Calculated properties

Compound  System  Method  Remark  Potential energy (relative to the slab at rest and the projectile far away) [eV]
reconstructed clean β-Si3N4(0001)  one impact of a neutral 25 eV O atom, at normal incidence, lateral offsets 1.78 Å from N (0.8 Å down from the top) and 0.46 Å from Si (1.9 Å down from the top), surface at 0 K, at F_max on the projectile  r²SCAN  not checked against measurements; one trajectory, not a mean  16.22
clean Si(100) surface with the p(2×2) buckled-dimer reconstruction  one impact of a neutral 25 eV Ar atom, incident at 30° from the normal, on a line that passes 0.69 Å from Si at the top and 1.27 Å from Si 1.4 Å below the top, slab at 0 K, at the moment of the greatest force on the projectile  PBEsol on r²SCAN geometries  not checked against measurements; one trajectory, not a mean  8.83
bare W(110) slab  one impact of a neutral 50 eV Ar atom, θ_i = 75° from the normal, impact parameters b_1 = 1.79 Å and b_2 = 1.24 Å (both top-layer W), T_s = 0 K, at F_max on the projectile  PBEsol on r²SCAN geometries  not checked against measurements; one trajectory, not a mean  2.70